Crystal	System	Method	Remark	Result
O vacancy with 2 N in place of 2 O beside it near the interface of Al2SiO5 on GaN(0001)	depth 0.8 Å in a-Al₂SiO₅ from interface 1 with the Ga face (0001) of GaN	HISS	one site in one model; a metastable level in HSE06; involves a charge at which two N have bonded as N2 or its anion; the defect moves or rebonds away from this site; includes a wider rearrangement of the stack; an unsure charge correction; the same calculation in HSE06 missed its lab check	Fermi level position above the GaN VBM where the stable charge state changes between +3 and +2 2.81 eV
O vacancy close to the GaN(0001)/HfO₂ interface	0.8 Å into amorphous HfO₂ from interface 1 (Ga face, (0001), of GaN), site bonded to 1 Ga + 2 Hf	r2SCAN meta-GGA	one site in one model; includes a wider rearrangement of the stack; not converged with the cell's size; a lower structure may be missing; the same calculation in HSE06 missed its lab check	Fermi level position above the GaN VBM where the stable charge state changes between +2 and 0 1.43 eV